Calculated properties

At the r²SCAN level, BaPt₄Ga₆ (No. 187) shows a ρλ product along the least favorable axis of 23.1 ×10⁻¹⁶ Ω m².
According to r²SCAN, HfTiRh (P4/mmm) has a mean atomic volume of 16.9 Å3/atom.
At the r2SCAN+rVV10 shifted to the HSE06 gap level, monoclinic InSe shows a calculated optical absorption onset relative to Eg of 0.31 eV, a direct absorption onset at α = 10 μm⁻¹ of 2.05 eV, an α at 589 nm (direct transitions only) of 11 per μm and a limiting efficiency of a 0.5-micrometre-thick solar cell based on the direct absorption spectrum of 20.3 %.
According to r²SCAN, MgZn (No. 51) has a size of the Zn NMR quadrupolar coupling CQ of 3.74 MHz and a position of the highest-frequency peak in the zinc NQR spectrum of 1.09 MHz.
At the r²SCAN level, La₃Pd₄Sn₄ (No. 71) shows a free-carrier plasma frequency of 2.86 eV, a Fermi velocity vF (rms) of 3.41 ×10⁵ m/s, a resistivity–mean free path product (ρλ) of 22.6 ×10⁻¹⁶ Ω m², a plasma frequency along the direction where it is lowest of 2.52 eV, a ħω_p (max) of 3.28 eV and a product of bulk resistivity and mean free path (ρ0λ) along the optimal axis of 17.5 ×10⁻¹⁶ Ω m².
According to r²SCAN, Y₂Cu₄Ga₃Al (No. 115) has a Ga 4p orbital occupancy per atom of 2.6, an occupied Ga 4p band center relative to the Fermi level of -2.71 eV, an Al 3p orbital occupancy per atom of 2.4 and an occupied Al 3p band center relative to the Fermi level of -3.16 eV.
According to r²SCAN, Mn₂ZnN (No. 63) has a formation energy from the elements of -0.39 eV atom⁻¹.
According to r²SCAN, ScCu (No. 62) has a Vzz at the Sc nucleus of 2.68 ×10²¹ V/m², a Sc quadrupolar asymmetry parameter ηQ of 0.63, a size of the Sc NMR quadrupolar coupling CQ of 14.3 MHz, a position of the highest-frequency peak in the scandium NQR spectrum of 2.93 MHz, a Vzz at the Cu nucleus of -5.21 ×10²¹ V/m² and a Cu quadrupolar asymmetry parameter ηQ of 0.31.
According to r²SCAN, CaIr₂Al₂ (No. 127) has an Ir 5d orbital occupancy per atom of 8.3, an occupied Ir 5d band center relative to the Fermi level of -2.87 eV, an Al 3p orbital occupancy per atom of 2.3 and an occupied Al 3p band center relative to the Fermi level of -4.05 eV.
At the r2SCAN+rVV10 level, Rb₃AcNp₂S₆ (No. 12) shows a me* of 0.49 m_0.
According to r2SCAN+rVV10, ScTe₄ (No. 124) has an average interband ε₂ between 800 and 2500 nm of 14.
At the r²SCAN level, ScC (Pnma) shows a Sc 3d partial density of states at the Fermi level per eV per Sc atom of 0.39 and a C 2p partial density of states at the Fermi level per eV per C atom of 0.11.
According to r²SCAN, K2Ni12As7 (P-6) has a bare intraband plasma frequency ħω_p of 2.50 eV, a smallest principal Drude plasma energy ħω_p of 1.58 eV, a lowest volume plasmon energy Ep of 16.67 eV, a Q_LSP (−ε′/ε″) at 633 nm of 0.35, a solar absorptivity of the opaque material of 41 % and a visible light transmittance of a 10 nm film of 32 %.
At the r2SCAN + SOC level, WCr₂₂C₆ (No. 225) shows a magnetocrystalline anisotropy coefficient of 1.05 MJ/m³ and a magnetic anisotropy energy (MAE) of 0.092 meV per magnetic atom.
According to r2SCAN+rVV10, CaEu2AsCl3 (P4/mmm) has a calculated total gap width in the non-metallic spin channel of 1.59 eV.
According to r²SCAN, La₂InSn (No. 38) has a d ln M/d ln V of 0.12 and a bulk modulus (K) of 54.3 GPa.